Calculated properties

Q: What does LAK on r2SCAN geometries give for a Ga atom (bonded to 4 O; 3.50 Å from the defect) at an O vacancy holding two H (charge +2; as one H on metal and a hydroxyl; the missing O was bonded to 1 Ga and 3 Zn; nearest metals Zn at 1.8 Å, Zn at 1.9 Å, Zn at 2.7 Å, Ga at 3.1 Å and In at 3.4 Å) in amorphous form of InGaZnO4 (remark: such values missed their lab check; a learned potential made the glass)?
A: The ⁷¹Ga C_Q is -11.4 MHz.